Compound & System & Method & Remark & Result \\
\hline
amorphous HfO2 with 6.7 OH per nm² & reaction O-H* + Hf(NMe2)4 → O-Hf(NMe2)3* + HNMe2 (Hf(NMe2)4 = tetrakis(dimethylamido)hafnium) at a full inhibitor layer of butyl(dimethylamino)dimethylsilane (bound by SiMe2(nBu)(NMe2) + H* → SiC6H15* + C2H7N; 2.5 per nm²), 1.19 nm² cell & rev-vdW-DF2//r2SCAN+rVV10 & not checked against measurements; a surface atom is drawn up, over an unknown barrier; one patch of a glass that a learned potential made & reaction energy from the separated reactants to the adsorbed products 1.49 eV \\
pristine TiN(100) & reaction [C3H7O]* + MoO2Cl2 → Cl* + [C3H7O]MoO2Cl at a full inhibitor layer of isopropanol (bound by iPrOH → C3H7O* + ½ H2; 5.0 per nm²), 1.78 nm² cell & rev-vdW-DF2//r2SCAN+rVV10 & not checked against measurements; in the adsorbed product the ligand only bridges to the surface & reaction energy from the separated reactants to the adsorbed products 0.42 eV \\
clean Cu(111) surface & reaction 2 PC6H6O3* → PC6H6O2* + PC6H5O3* + HO* at a full inhibitor layer of phenylphosphonic acid (bound by PhPO3H2 → PC6H6O3* + ½ H2; 4.7 per nm²), 1.48 nm² cell & RPBE//r2SCAN+rVV10 & r2SCAN+rVV10 missed its lab check on layers' densities and losses; other bonds change too; the products may lie far above their lowest places & ΔE_rxn to the adsorbed products 2.63 eV \\
amorphous SiO2 with 4.1 OH per nm² & reaction [C8H17O3P]H* + MoO2Cl2 → [C8H17O3P]MoO2Cl* + HCl at a full inhibitor layer of octylphosphonic acid (bound by OctPO3H2 + OH* → PC8H18O3* + H2O; 4.1 per nm²), 1.45 nm² cell & HSE06-D3(BJ)//r2SCAN+rVV10 & not checked against measurements; a chelated product may be lower; one patch of a glass that a learned potential made; the slab has a lower form & reaction energy from the separated reactants to the adsorbed products 0.15 eV \\
clean W(110) surface & reaction C4H11OSi* → CH3* + C3H8OSi* at a full inhibitor layer of methoxytrimethylsilane (bound by SiMe3(OMe) → SiC4H11O* + ½ H2; 2.7 per nm²), 1.48 nm² cell & RPBE//r2SCAN+rVV10 & r2SCAN+rVV10 missed its lab check on layers' densities and losses; other bonds change too; some of the layer's molecules broke further as it was packed; the products may lie far above their lowest places & ΔE_rxn to the adsorbed products -1.00 eV \\
amorphous Al2O3 surface with an OH density of 7.2 nm⁻² and chemisorbed O-Ru(C6H6)(chd·H)* formed when Ru(C6H6)(chd) reacts at O-H* with H transferred to the chd ligand & reaction Ru(C6H6)(chd·H)* + H2 → Ru(chd·H)(H2)* + C6H6 (with the co-reactant's H-H bond parted), 1.11 nm² cell & HSE06-D3(BJ)//r2SCAN+rVV10 & not checked against measurements; one patch of a glass that a learned potential made; the slab has a lower form & reaction energy to the fully separated products, referenced to the separated reactants 0.62 eV \\